compound; theory; remark; zero-point energy correction to the permeation barrier from the adsorption site [eV]
one O atom on free-standing monolayer h-BN with a four-atom hole (one N and its three neighbours); r2SCAN+rVV10; "bonds of the sheet break open; only between two bound sites, not for getting free; leaving the opening costs more"; -0.01